Simulation summary

DFT (r2SCAN) predicts that TiCrRu4Ir2 (Cmmm, No. 65) has a computed band gap of 0.00 eV. rVV10 gives SO2 (P1, No. 1) (external pressure of 1 GPa) a wavenumber of the lowest-lying optical phonon at the Brillouin zone centre (negative if imaginary) of 64.41 cm-1. DFT (LDA) gives BaMgAg2Al2 (P-3m1) a formation enthalpy of -0.26 eV atom⁻¹. hybrid DFT (HSE06) gives MgVO3 (Cmcm, No. 63) (uniaxial strain ∥ [001]: -3%, transverse dimensions constant) an average nearest-neighbour interatomic distance of 1.804 angstrom, a minimum first-shell coordination distance d_min of V of 1.633 angstrom and a longest V–neighbour distance in the first coordination sphere of 1.633 angstrom. PET-OMat-S (machine-learned potential) predicts that Cu2Si (Immm, No. 71) has a mean atomic volume of 12.3 Å3/atom. OFR2 predicts that NbWRhAl (P4mm, No. 99) has a formation enthalpy of -0.27 eV atom⁻¹. hybrid DFT (HSE06) gives TiNb3C2N2 (I4/mmm) (remark: doubtful: it includes the strain energy of another functional's geometry) a formation enthalpy of -1.04 eV atom⁻¹. DFT (r2SCAN) predicts that MnCoRuSn (Pmmm, No. 47) has a polycrystalline Poisson's ratio ν (Hill average) of 0.272, a polycrystalline longitudinal elastic wave velocity vl of 5.381 km/s, a polycrystalline transverse sound velocity of 3.011 km/s and a Debye temperature ΘD from the average sound velocity of 409.9 K.